DFT results

At the rVV10 level, Sn3MoHfSe10 (Cm) shows a density of states within about 0.4 eV of the Fermi energy of 0.409 states/eV per atom. According to EAM (force field), the (10-10) surface of CoNi2Cu2 (P-3m1) (8.6 Å film) has a surface formation energy of 1.98 J m⁻². According to DFT-r2SCAN, a (110) film of NbVMn2 (about 10 Å thick, with Re for the outermost Mn) has a work function of 4.92 eV. According to DFT-HSE06, the (010) TiMn2Se4 surface (Cm) (8.7 Å slab) has a work function of 5.41 eV. According to mBEEF, Sn3ZrO8 (I-42m) has an enthalpy of formation of -2.19 eV per atom. At the DFT-r2SCAN level, the (100) Ga2Au8Sc surface (P-1) (9.9 Å slab) shows a work function of 4.78 eV. At the DFT-r2SCAN level, a neutral H interstitial in Ga2Al2PAs3 (Pmm2) (32-atom cell, from the pure elements) shows an E_form of 2.04 eV. According to DFT-HSE06, a thin (11-20)-oriented layer of Sn2AgPd (ca. 10 Å thick, outermost tin exchanged for bismuth) has a work function of 4.36 eV. According to DFT (LDA), Ga4InP4As (Cm) (remark: doubtful: it includes the strain energy of another functional's geometry) has an enthalpy of formation of -0.33 eV per atom. According to DFT-r2SCAN, the (100) Au2ScY2 surface (P4/mbm) (11.9 Å slab) has a calculated band gap E_g of 0.00 eV. At the DFT (LDA) level, a thin (10-10)-oriented layer of Pt2Sc3 (~12 Å thick) shows a work function of 4.03 eV. At the DFT-PBEsol level, Ba2Au4Zn3Ga (P-4m2) shows a density of states within about 0.4 eV of the Fermi energy of 0.476 states/eV per atom.